Calculated properties

* monoclinic zirconium(IV) oxide, nickel at the zirconium position, charge +1, spin 1/2, about C1 symmetry, nucleus: Zr with 7 O at 2.04 to 2.26 Å, 4.23 Å from the atom with the most spin: PBEsol on HSE06 geometries (remark: a lower, rearranged state exists) Voronoi spin population of the atom -0.001 electrons
* amorphous indium zinc oxide with an atomic In:Zn ratio of 1:5, O atom (bonded to 2 In and 3 Zn; 3.84 Å from the defect) at an O vacancy holding one H (charge -1; as H on metal; the missing O was bonded to 2 In and 2 Zn; nearest metals Zn at 1.8 Å, In at 2.3 Å, In at 2.4 Å, Zn at 2.7 Å and Zn at 3.6 Å): r²SCAN (remark: not checked against measurements; a learned potential made the glass; it may ionize in a larger cell; metals trap two of the electrons, and in HSE06 such forms are almost never as stable as charge +1; without the cell's charged background, about 0.2 eV higher per unit of positive charge; with the core hole its sign may differ) initial-state O 1s core-level shift (CLS) from the mean O binding energy in the defect-free film 0.05 eV, O 1s BE shift (initial state only, same atom, defective minus pristine) -0.26 eV
* ZnInGaO4 (IGZO) in R3m, no. 160, zirconium at the indium position, ordered model, q = +1, n_def = 1×10²⁰ cm⁻³, T = 300 K, BTE-RTA without phonon-carrier scattering: HSE06 (partly with r2SCAN force constants) + T-matrix and Boltzmann transport (remark: the same calculation in r2SCAN missed its lab check on dopants that give free carriers; the defect's scattering is probably a little low; the change in the bonds probably reaches beyond the atoms calculated; the real, disordered material conducts heat much less well) phonon MFP at 50% thermal conductivity accumulation 160 nm
* solid Os(tfac)2(CO)2, hypothetical molecular crystal built by substitution in the Ru analogue's structure, P-1, 2 f.u. in the primitive cell, crystallographic disorder replaced by an ordered arrangement: r2SCAN+rVV10//rev-vdW-DF2 (remark: the same calculation in rev-vdW-DF2 missed its lab check on differences between like compounds) subl. enthalpy (298 K) 117.2 kJ/mol
* reaction Al(N(CH3)2)3* → Al(N(CH3)2)2* + N(CH3)2* on Al-terminated θ-CuAl2(001) precovered with 1.1 iPr-amd per nm², 1.83 nm² cell, iPr-amd: N,N'-diisopropylacetamidinate: harmonic transition-state theory on rev-vdW-DF2 (remark: this method missed its lab check on clean surfaces' barriers; may be too fast, as any rise to the separated fragments isn't counted) log10 of the unblocked reaction probability per gas-surface encounter at 300 °C (no blocking by the layer) 0.0
* Si-Si scission by F⁻(aq) (Si model cluster: SiH2(SiH3)-SiH3), associative alternative to the lowest reaction path identified, at 1 M etchant with 4 more explicit waters: r2SCAN-D4/SMD//B3LYP-D4 (remark: this method missed its lab check) maximum Gibbs energy rise from the reactants or any minimum to a later transition state at 25 °C 108.0 kJ/mol
* alpha-quartz silicon(IV) oxide in P3_221, no. 154, mercury at the silicon position, charge +1, spin 3/2, about C1 symmetry, nucleus: O with 1 Si at 1.62 Å and 1 Hg at 1.93 Å, 2.97 Å from the atom with the most spin: HSE (remark: a lower, rearranged state exists; the ground state is unsure) smallest-magnitude principal value of the ¹⁷O hyperfine tensor -0.04 MHz, principal component of A(¹⁷O) with the second-largest magnitude 1.62 MHz, ¹⁷O HFC principal value Aii (greatest in magnitude) -18.2 MHz, A_iso^core(¹⁷O) 5.88 MHz
* amorphous phase of In-Ga-Zn-O with 1:2:1 cation stoichiometry, Ga atom (with a share of the trapped electrons; neighbours O at 1.89, 1.93 and 1.98 Å; nearest metal In at 2.60 Å; 2.78 Å from the defect) at interstitial H (charge -1; as a hydroxyl; nearest metals Zn at 2.3 Å, Zn at 2.4 Å, Zn at 2.6 Å, Ga at 2.8 Å and Ga at 3.5 Å): HSE06 ΔSCF on r2SCAN geometries (remark: not checked against measurements; a learned potential made the glass; metals trap two of the electrons, and in HSE06 such forms are almost never as stable as charge +1; includes a lasting rearrangement of the glass; without the cell's charged background, about 0.2 eV higher per unit of positive charge) Ga 2p core-level shift (CLS) from the mean Ga binding energy in the pristine film -0.09 eV
* amorphous HfO2 on amorphous Al2O3, O atom (bonded to 1 Al at 1.71 Å and 1 Hf at 1.95 Å with an angle of 152°; 3.2 Å from the defect's centre; 0.4 Å into the amorphous HfO2 from the interface) at an O vacancy with added F (charge +1; 0.1 Å into the amorphous Al2O3 from the interface) in a stack: r2SCAN ΔSCF on HSE06 geometries (remark: atoms' shifts narrowly missed their lab check; one small model of the interface; includes a wider rearrangement of the stack; atoms move off their sites) O 1s CLS vs. mean BE inside defect-free a-HfO2 -0.51 eV
* amorphous In-Ga-Zn oxide (In:Ga:Zn = 2:3:1), Ga atom (bonded to 5 O; 3.95 Å from the defect) (the higher in coupling of 2 such) at an O vacancy holding one H (charge +1; as H on metal; the missing O was bonded to 1 In, 1 Ga and 1 Zn; nearest metals In at 1.7 Å, Zn at 2.1 Å, Ga at 2.4 Å, In at 3.2 Å and In at 3.4 Å): LAK on r2SCAN geometries (remark: such values missed their lab check; a learned potential made the glass; includes a lasting rearrangement of the glass) quadrupole interaction constant C_Q of the ⁷¹Ga nucleus 17.2 MHz
* additional C atom in a-Ru72B28, averaged over structural models, ZPE neglected: PBEsol on rescaled r2SCAN geometries (remark: not checked against measurements; for H in metallic glasses such barriers are mostly above the measured ones; a learned potential made the glass) activation energy for permeation per atom, referenced to carbon in diamond 1.94 eV
* amorphous phase of In-Ga-Zn-O with 2:1:2 cation stoichiometry, In atom (bonded to 5 O; 3.66 Å from the defect) at an O vacancy (charge +2; the missing O was bonded to 2 In and 1 Zn; nearest metals In at 2.3 Å, Zn at 2.6 Å, Zn at 2.8 Å, In at 2.9 Å and Zn at 3.2 Å): HSE06 on r2SCAN geometries (remark: such values missed their lab check, which had only other elements; a learned potential made the glass) ¹¹⁵In NMR quadrupolar coupling parameter C_Q 292 MHz
* cubic BN (F-43m) with a 3.12% Si fraction on the B sublattice (2.7×10²¹ cm⁻³), ordered neutral dopants, r2SCAN lattice parameters of the pristine host, site symmetry -43m: r²SCAN (remark: not checked against measurements) mean Si nearest-neighbour bond length 1.682 Å, shift of Si away from its nominal lattice site 0.00 Å, mean NN distance dNN of the replaced atom (undoped host) 1.563 Å
* amorphous In-Ga oxide (In:Ga = 1:5), Ga atom (neighbours O at 1.85, 1.92, 1.92 and 2.04 Å; H at 1.71 Å; nearest metal Ga at 2.91 Å; 1.71 Å from the defect) at interstitial H (charge -1; as H on metal; nearest metals Ga at 1.7 Å, In at 1.8 Å, Ga at 2.3 Å, In at 2.8 Å and Ga at 3.6 Å): r2SCAN ΔSCF (remark: not checked against measurements; a learned potential made the glass; usually not the lowest form at this charge; without the cell's charged background, about 0.2 eV higher per unit of positive charge) Ga 2p core-level shift (CLS) from the mean Ga binding energy in the pristine film 0.24 eV
* amorphous-phase Ga2O3, Ga atom (bonded to 6 O; to 5 O without the defect; 2.52 Å from the defect) at interstitial H (charge -1; as a hydroxyl; nearest metals Ga at 2.3 Å, Ga at 2.5 Å, Ga at 2.7 Å, Ga at 2.8 Å and Ga at 3.0 Å): LAK on r2SCAN geometries (remark: such values missed their lab check; a learned potential made the glass; metals trap two of the electrons; includes a lasting rearrangement of the glass; the sign means little, as η is near 1) quadrupole interaction constant C_Q of the ⁷¹Ga nucleus 17.1 MHz
* one Cd atom on free-standing monolayer 1H-MoSe2 with one Se vacancy in the upper face: HSE06+rVV10 on r2SCAN+rVV10 geometries (remark: not checked against measurements) out-of-plane diffusion barrier across the sheet from the top side, from the landing site 4.90 eV, through-layer migration barrier for an atom landing on the lower face, relative to its landing site 3.80 eV
* amorphous In-Ga-Zn oxide (In:Ga:Zn = 1:3:2), Zn atom (bonded to 4 O; 3.34 Å from the defect) at an O vacancy (charge 0; the missing O was bonded to 2 In and 1 Ga; nearest metals In at 1.3 Å, In at 1.8 Å, Ga at 2.9 Å, Zn at 3.3 Å and Zn at 3.5 Å): HSE06 on r2SCAN geometries (remark: such values missed their lab check; a learned potential made the glass) nuclear quadrupole coupling constant C_Q of ⁶⁷Zn 31.2 MHz
* uncovered GaAs(110) surface, reaction AlMe3 → AlMe2* + Me* (dissociative adsorption), surface supercell of 1.35 nm²: ωB97M-V//r2SCAN+rVV10 (remark: r2SCAN+rVV10 missed its lab check on barriers) activation barrier from the adsorbed state 0.20 eV, transition state energy with respect to the isolated reactants -1.03 eV, reverse barrier height Eb,rev 0.38 eV
* the transition state of the gas-phase protolysis SnCl4 + CH3CH2OH → Sn(CH3CH2O)Cl3 + HCl, singlet path: ωB97X-D3(BJ) imaginary-mode wavenumber (magnitude) 386 cm⁻¹, overall charge on the first reactant's atoms by Hirshfeld (stockholder) partitioning -0.07 e
* an O vacancy with added F near the interface of amorphous Al2O3 on amorphous In3GaZn2O8, 6.7 Å into the amorphous In3GaZn2O8 from interface 2: HISS (remark: one site in one model; the defect moves or rebonds away from this site; a lower structure may be missing; includes a wider rearrangement of the stack; its depth differs with its charge; not checked against measurements) detachment energy of fluorine as a free atom when the Fermi level lies at the valence band edge of amorphous In3GaZn2O8 1.41 eV, energy required to remove the F atom to a free atom, with the Fermi level at midgap of amorphous In3GaZn2O8 3.00 eV, F binding energy with EF at the conduction band edge of a-In3GaZn2O8 (free-atom reference, positive = bound) 4.59 eV
* HfS2, P-3m1 phase, with 11.1% of Hf replaced by Ta (1.7 × 10^21 cm^-3), layered bulk, periodic dopants (q = 0), undoped r2SCAN+rVV10 cell, w/o SOC: r2SCAN on r2SCAN+rVV10 geometries (remark: not checked against measurements; the mass is rough, as the band is strongly mixed) doped-to-undoped band velocity ratio at the Fermi surface, corrected for supercell band folding 0.99
* initially bare W(110), after adsorbing 7.1 I per nm², reaction I(g) → I(surface), 0.85 nm² cell: r2SCAN+rVV10 (remark: this method missed its lab check) average reaction energy from zero to this coverage -3.35 eV
* MoN (molybdenum mononitride) in Pnma, no. 62, V_N–S complex, S adjacent to 6 Mo and 6 N: RPBE on rescaled r2SCAN geometries (remark: not checked against measurements; the small cell strains the interstitial, raising its energy) Eb of interstitial S to the vacancy (no ZPE, Eb > 0 for attraction) 3.75 eV, zero-point-corrected vacancy binding energy E_bind of interstitial S (ZPE from r2SCAN, positive when binding is favorable) 3.75 eV
* an extra Co atom in amorphous La2O3, charge +1, mean over cells: r²SCAN (remark: a learned potential made the glass) Bader charge on the cobalt (Co) atom before migration 0.54 e, total magnetisation at the starting point of the migration path 2 μB, distance from Co to its nearest atom at the start of migration 1.77 Å, E_strain(IS) of the amorphous host, migration -0.23 eV
* SiO2/Si3N4 interface, N dangling bond (backed by two Si) with Se in place of the N (charge +1; spin moment 1 μB; 4.2 Å into the amorphous Si3N4 from the interface; nearest its centre are Se at 0.0 Å, Si at 2.2 Å and Si at 2.3 Å) in a stack: PBEsol on HSE06 geometries (remark: atoms' shifts narrowly missed their lab check; one small model of the interface) defect-induced initial-state N 1s core-level shift for one atom 3.3 Å from the defect center 0.78 eV, defect-induced initial-state N 1s core-level shift for one atom 3.4 Å from the defect center 0.62 eV, defect-induced initial-state Si 2p core-level shift for one atom 3.4 Å from the defect center 0.54 eV
* bare monoclinic HfO2(-111), F atom (bonded to Hf of the surface) of reacted SF4 (split into F3S (on Hf and O) and F (on Hf)), coverage 0.76 per nm²: HSE06 ΔSCF on r2SCAN+rVV10 geometries (remark: its lab check passed, but had no case like this; other products may be lower) F 1s BE (vs. E_vac of the adsorbate-free surface, one-point calibration to experiment) 689.26 eV
* Ta diffusing along the Σ7 (321) grain boundary with symmetric tilt about [-111] in face-centred cubic Rh: r²SCAN (remark: this method missed its lab check) Em of the substitutional Ta–Rh vacancy pair along [-111] 0.98 eV, Em of the substitutional Ta–Rh vacancy pair along [1-45] 1.11 eV
* α-Al2O3 in R-3c, F on O's site next to Hf on Al's site, charge +1, spin 1/2, about C1 symmetry, nucleus: O with 4 Al at 1.88 to 2.04 Å, 3.03 Å from the atom with the most spin: r2SCAN on HSE06 geometries eQV_zz/h at the ¹⁷O nucleus 2.33 MHz, Voronoi spin population of the atom 0.027 electrons
* wurtzite aluminium nitride, manganese at the aluminum position, charge 0, spin 2, about C3v symmetry, nucleus: N with 3 Al at 1.86 to 1.89 Å and 1 Mn at 1.99 Å, 1.99 Å from the atom with the most spin, mean of 3 alike: PBEsol on HSE06 geometries ¹⁴N isotropic hyperfine coupling constant 1.48 MHz, dipolar hyperfine coupling T of ¹⁴N (A∥ = A_iso + 2T) -0.67 MHz, ¹⁴N quadrupole coupling constant e²qQ/h 0.61 MHz, Voronoi spin population of the atom 0.101 electrons
* an extra Pt atom in amorphous Ru80P20, relaxed from the largest voids, mean over sites: RPBE on r2SCAN geometries (remark: the same calculation in r2SCAN missed its lab check; a learned potential made the glass; single hops understate the barrier to diffusion) minimum migration energy for one hop 1.21 eV
* pristine Ir(111), band of the symmetric Ir-N stretch of NH2 bonded to two Ir (2 modes per cell) at the reacting site after the step N2H4 → NH2* + NH2* (N2H4 dissociates at its N-N bond), simulation cell of 1.0 nm²: rev-vdW-DF2 (remark: not checked against measurements; the product may have lower forms) surface-normal component of the infrared intensity per cell 0.1 km/mol
* pristine Mo(110), band of the rock of CH3 bonded to two Mo and Pt (2 modes per cell) at the reacting site after the step Pt(MeCp)Me3 → Pt(MeCp)Me2* + Me*, simulation cell of 1.1 nm²: r2SCAN+rVV10 (remark: such values missed their lab check in r2SCAN+rVV10; other bonds also changed, which the equation doesn't show; the product may have lower forms) harmonic vibrational frequency of the band's lowest mode 731 cm⁻¹, harmonic vibrational frequency of the band's highest mode 752 cm⁻¹